Calculations on trigonal Sc2CuAgSn2 (space group P3m1) with r²SCAN yield a plasma frequency of 1.87 eV, a vF,rms of 4.17 ×10⁵ m/s, a figure of merit ρ0λ of 63.9 ×10⁻¹⁶ Ω m², a min. plasma freq. of 1.31 eV, a maximum plasma frequency of 2.10 eV and a ρ0λ along the best axis of 52.4 ×10⁻¹⁶ Ω m².
With r2SCAN+rVV10, we obtain for tetragonal Cs2ReI2Br4 (space group I4/mmm) a magnitude of the Re quadrupole coupling constant of 156 MHz, a highest NQR transition frequency for Re of 46.8 MHz, an iodine electric field gradient (Vzz) of 50.2 ×10²¹ V/m², a quadrupole asymmetry parameter for iodine of 0.00, a magnitude of the I quadrupole coupling constant of 835 MHz and a highest NQR transition frequency for I of 251 MHz.
With r2SCAN+rVV10, we obtain for Tl2ScNpSe4 (space group P2/m) an unsigned on-site spin magnetic moment (Np, w/ SOC) of 3.50 Bohr magnetons.
With r²SCAN, we obtain for Pd6Au2Sb (space group C2/m) a Bader volume averaged over Pd sites of 15.5 Å^3, a Bader volume averaged over Au sites of 17.6 Å^3 and a Bader volume averaged over Sb sites of 17.0 Å^3.
With r²SCAN, we obtain for orthorhombic YMg4Pt (space group Pmma) a C_abs/V of a small sphere in water (400–700 nm) of 22 μm²/μm³ and a C_abs/V of a small sphere in water (700–1350 nm) of 4.4 μm²/μm³.
With r²SCAN, we obtain for orthorhombic V3Ge5 (space group Pnna) a μ0M of 0.040 T and a degree of spin polarisation at the Fermi energy of -26 %.
With r²SCAN, we obtain for trigonal LuF3 (space group P-3m1) a lutetium electric field gradient (Vzz) of -13.8 ×10²¹ V/m², a quadrupole asymmetry parameter for lutetium of 0.00, a magnitude of the Lu quadrupole coupling constant of 1169 MHz and a highest NQR transition frequency for Lu of 250 MHz.
With r2SCAN+rVV10 shifted to the HSE06 gap, we obtain for triclinic C24H42Br2N2S2Si2 (space group P-1) an index of refraction at 41° to the a-axis for a wavelength of 589 nm of 1.63, a refractive index n at 16° from [010] (λ = 589 nm) of 1.84 and an index of refraction at 589 nm for light polarized 49° from the c-axis of 1.96.
Calculations on monoclinic La5RuAg (space group C2/c) with r²SCAN yield a maximum ρλ over the transport axes of 44.4 ×10⁻¹⁶ Ω m².
Calculations on orthorhombic BaCaCdSb2 (space group Cmc21) with r2SCAN+rVV10 yield a nearest-neighbour Cd–Sb distance of 2.86 Å, a nearest-neighbour Ca–Sb distance of 3.16 Å and a nearest-neighbour Ba–Sb distance of 3.48 Å.
Calculations on tetragonal La2Pd2Ga (space group P4/mbm) with r²SCAN yield a La 5d partial density of states at the Fermi level per eV per La atom of 0.72, a La 4f partial density of states at the Fermi level per eV per La atom of 0.11, a Pd 4d partial density of states at the Fermi level per eV per Pd atom of 0.13, a Ga 4s partial density of states at the Fermi level per eV per Ga atom of 0.043 and a Ga 4p partial density of states at the Fermi level per eV per Ga atom of 0.78.
Calculations on monoclinic Ta5NbRu4 (space group C2/m) with r²SCAN yield a C_abs/V of a small sphere in water (400–700 nm) of 8.8 μm²/μm³ and a C_abs/V of a small sphere in water (700–1350 nm) of 3.2 μm²/μm³.